First-principles data

monoclinic ScSb$_3$SeTe$_5$ (#8), 2D form, 2 layers
functional: LDA
calculated band gap: 0.38 eV

tetragonal niobium tungsten chromium nitride Nb$_2$WCrN$_2$(110) slab (#99), 4.3 Å film
functional: r2SCAN
remark: doubtful
density of states N(E) averaged over approximately E$_F$ ± 0.2 eV: 0.521 states/eV per atom

tetragonal barium copper gallium phosphide BaCuGaP$_2$ (#119)
functional: PBE
calculated band gap: 0.00 eV

monoclinic HfTaSe$_2$Te$_2$ (#6)
functional: PBE+D3(BJ)
E$_f$: -0.79 eV/atom

rock-salt strontium sulfide(001) slab (#225), 11.8 Å film
functional: r2SCAN
E$_{vac}$ − E$_{VBM}$: 4.70 eV

hexagonal Ge$_3$Si$_3$N$_8$ (#174), C substituting for N (C$_{\mathrm{N}}$) (next to 3 Si), 1 in 16
functional: HSE06@PBE
calculated HOMO-LUMO gap: 1.894 eV
total spin magnetic moment of the cell: 1 μ_B
largest single-site spin moment (m$_{max}$): 0.231 μ_B

trigonal chromium manganese telluride CrMn$_3$Te$_4$(10$\bar{1}$0) slab (#164), 3.6 Å film
functional: PBE
remark: not the ground state
density of states N(E) averaged over approximately E$_F$ ± 0.2 eV: 0.752 states/eV per atom
spin polarization near the Fermi level: -3.77 %
largest single-site spin moment (m$_{max}$): 3.722 μ_B

tetragonal FePtGa$_2$ intermetallic (#123), (110) face, 4.2 Å film
functional: PBEsol
remark: doubtful
WF: 4.74 eV

hcp palladium(10$\bar{1}$0) slab, 9.4 Å film
functional: SevenNet-l3i5 (machine-learned potential)
E$_{surf}$: 1.03 J/m^2
experiment: Pd (fcc, Fm-3m): mean surface energy 2.1 J/m²

cubic dititanium carbide(001) slab, 4.3 Å film
functional: PBE
WF: 3.75 eV

orthorhombic Al$_2$Ga$_2$PAs$_3$ (#38)
functional: PBE
remark: doubtful: it includes the strain energy of another functional's geometry
mixing enthalpy with respect to Amm2 Ga$_4$PAs$_3$ and Amm2 Al$_4$PAs$_3$: 2.084 meV per atom

trigonal Fe$_9$In$_2$GeC$_3$ (#164)
functional: LAK
calculated band gap: 0.00 eV

ScZnAlO4 (R3m)
functional: PBE
calculated direct band gap: 3.465 eV

Mo3InTe3 (P63/m), (0001) surface, 11.5 Å film
functional: PBEsol
remark: doubtful: it includes the strain energy of another functional's geometry
E$_{surf}$: 0.90 J/m^2

rhombohedral gold indium oxide AuInO$_2$(10$\bar{1}$0) slab (#166), 3.8 Å film
functional: PBEsol
density of states N(E) averaged over approximately E$_F$ ± 0.2 eV: 0.875 states/eV per atom

cubic ZrPtSn intermetallic (#216), Ga substituting for Sn (Ga$_{\mathrm{Sn}}$), 1 in 16
functional: r2SCAN
cell parameter a: 6.369 Å
⟨d⟩ from the doped site to its 4 NNs: 2.720 Å
per-atom volume change ΔV/V$_0$: -0.412 %